compound, space group, functional, electron-phonon coupling constant λ
AlLiZn₆, "Fm3̄m, #225", linear response in PBEsol, 0.49